| Compound | Symmetry | Theory | Volume [Å³ per atom] |
|---|---|---|---|
| Al7 Cu1 Ge1 Sc3 | Pmmm | r²SCAN | 16.6 |
| B1 Mo4 P3 | P6<sub>3</sub>/mmc | PBEsol | 13.4 |